Simulation summary

HCOOH* dissociation to COOH* + H* on Cl/Mo(321) with 7.2 Cl atoms/nm², A = 1.11 nm² by rev-vdW-DF2 (remark: this method missed its lab check on clean surfaces' barriers; the barrier may be too high, as the path starts above the reactants' lowest state; any barrier to entering the layer is left out) => energy of the transition state relative to the gas-phase reactant -0.48 eV
the reaction tmeda* → CH3N(CH3)CH2CHN(CH3)CH3* + H* on Co/Si-terminated CoSi2(110), tmeda: tetramethylethylenediamine by RPBE//rev-vdW-DF2 => energy of the transition state relative to the gas-phase reactant 1.05 eV
elementary step Ti(CH3)Cl3* → Ti(CH2)Cl3* + H* on the H-precovered (17.1 per nm²) Al-terminated Al3Ti(110) surface, A = 1.4 nm² by rev-vdW-DF2 (remark: this method missed its lab check on clean surfaces' barriers; the search may have missed a lower arrangement of the layer; a lower path may have been missed; any barrier to entering the layer is left out) => energy of the transition state relative to the gas-phase reactant 0.17 eV
surface reaction WF6_ad → WF5_ad + F_ad on Si-terminated WSi2(112) (tetragonal phase) in the presence of 7.2 coadsorbed H per nm², A = 1.24 nm² by r2SCAN+rVV10//rev-vdW-DF2 (remark: the same calculation in rev-vdW-DF2 missed its lab check on clean surfaces' barriers; the layer rearranges into a higher form than its reference, and a lower one may exist; any barrier to entering the layer is left out; only an estimate, as no saddle converged) => energy of the transition state relative to the gas-phase reactant -0.50 eV